Crystal  Space group  System  measured  Method  Calculated band gap E_g [eV]
barium antimonide BaSb  P63/mmc  -  -  HSE  0.0
barium scandium tin fluoride BaScSnF  P4/nmm  -  -  HSE  0.9
ordered WVS0.5Te3.5  P3m1  -  -  rev-vdW-DF2  0.0
LiGeBiSe3  P3m1  ordered, space group P3m1, 33% unlike pairs  -  r2SCANh  1.5
CoPtNi2Si4  Pm  -  -  vdW-DF-cx  0.0
CuNCO  Pm  -  -  evGW0@r2SCAN  2.1
RuCuAl3 intermetallic  I4mm  -  -  WC  0.0
Cr2Ru  Fd-3m  at 3 GPa  -  DFT-LDA  0.0
lead zinc telluride PbZn3Te4  R3m  -  -  HSEsol  1.2
Au6NiBi intermetallic  P4/mmm  -  -  OFR2  0.0
MnPdNiGa intermetallic  I-4m2  biaxially strained by -1% in the (001) plane  -  PBEsol+DMFT  0.0
Al3Pd2RhY2La  Amm2  +3% [001] uniaxial strain, lateral dimensions fixed  -  r²SCAN  0.0
scheelite yttrium niobate  -  biaxially strained by +1% in the (001) plane  unstrained YNbO4 (C2/c): optical gap 4.3 eV (luminescence excitation spectrum)  HSE  5.4
barium titanium ruthenium oxide Ba2TiRuO6  P4/mmm  ordered, space group P4/mmm, 33% unlike pairs  -  GAM  0.0
niobium tungsten chromium nitride Nb4WCr3N4  Amm2  -  -  HSE12  0.0
tantalum gallium oxide TaGa2O4  Imma  -  -  BEEF-vdW  0.0